Computed values

CdSiF6 in Fm-3m by r2SCAN → static εr 4.5
monoclinic Al3GaS4Te2 in Cm by r2SCAN → static εr 7.7
ilmenite CdSnO3 in R-3 by r2SCAN → static εr 11.6
monoclinic YAgS2 in P2/m by PBEsol → static εr 14.7